## rearranged form of amorphous SiO2 with F, one impact of a neutral 5 eV O atom, incident along the normal, aimed at a point 0.1 Å from the highest Si atom, on a line that passes 0.89 Å from F 0.8 Å above the top and 0.10 Å from Si 0.4 Å below the top, slab at 0 K, at the moment of the greatest force on the projectile
r²SCAN molecular dynamics results
remark: the total energy wasn't well conserved; one trajectory, not a mean; a learned potential made the glass
E_kin,proj: 2.53 eV

## cubic diamond (carbon), Hf_C defect, charge -1, spin 1/2, about D2d symmetry, nucleus: C with 4 C at 1.54 to 1.55 Å, 4.37 Å from the atom with the most spin, mean of 8 alike
HSE06 results
isotropic ¹³C hyperfine coupling constant: 8.54 MHz
anisotropic ¹³C HFC A_aniso (A∥ = A_iso + 2A_aniso): 0.43 MHz
Voronoi spin population of the atom: 0.004 electrons
N_s↑ − N_s↓ in the atom's PAW sphere: 0.001 electrons
site-projected net spin of p character (PAW sphere): 0.002 electrons

## gaseous PdH(hfac)⁺, doublet, rearranged, cation of: (hexafluoroacetylacetonato)hydridopalladium
ωB97X-D3(BJ) results
zero-point energy: 2.164 eV

## amorphous ternary oxide containing indium and gallium in a mole ratio of 1 to 1, O atom (bonded to 2 In and 1 Ga; 2.24 Å from the defect) at an O vacancy (charge +2; the missing O was bonded to 1 In and 2 Ga; nearest metals In at 2.2 Å, Ga at 2.4 Å, Ga at 2.8 Å, In at 2.9 Å and In at 3.4 Å)
LAK on r²SCAN geometries results
remark: such values missed their lab check; a learned potential made the glass; includes a lasting rearrangement of the glass
¹⁷O C_Q: 4.13 MHz